Simulation summary

When the reaction Si2H6* → SiH3SiH2* + H* on Mo(110) precovered with 2.7 N(CH3)2 per nm² (1.12 nm² cell) is calculated with rev-vdW-DF2 (remark: this method missed its lab check on clean surfaces' barriers; the layer rearranges into a higher form than its reference, and a lower one may exist; an adsorbate has partly split; an adsorbed state may be short-lived; no saddle was found on the path; a reactant or product has no intact minimum; further bonds break past the saddle), the maximum of the proposed path's energy profile (separately adsorbed products set to zero) is 3.57 eV.